Calculated properties

Within DFT-r2SCAN, the (110) surface of Mg2AuAg [Fm-3m, cubic] (18.5 Å thick) is found to have an E_surf of 0.94 J/m2.
Within DFT-r2SCAN, the (010) surface of AgCdGaTe3 [Cm] (4.4 Å film) is found to have an E_surf of 0.21 J/m2.
Within DFT-r2SCAN, the (110) surface of V4Mo5 [C2/m, monoclinic] (3.7 Å thick) is found to have an E_surf of 3.13 J/m2.
Within DFT-PBEsol, the (110) surface of Y2ZnAl [Fm-3m, cubic] (7.5 Å thick) is found to have an E_surf of 1.22 J/m2.
The (001) surface of CsAlTe2 [C2/c, monoclinic] (11.9 Å thick) was studied in sX-LDA (remark: doubtful: it includes the strain energy of another functional's geometry), where its E_surf equals 0.36 J/m2.
Within DFT-HSE06, the (110) surface of Ru3RhAl4 [P4/mmm, tetragonal] (10.5 Å thick) (remark: doubtful: it includes the strain energy of another functional's geometry) is found to have an E_surf of 2.49 J/m2.
The (0001) surface of MoGe2 [P6222] (13.5 Å film) was studied in MACE-MPA-0 (machine-learned potential), where its E_surf equals 1.10 J/m2.
The (11-20) surface of SrCu2Sn [P6_3/mmc, hexagonal] (8.8 Å thick) was studied in DFT-r2SCAN, where its E_surf equals 0.90 J/m2.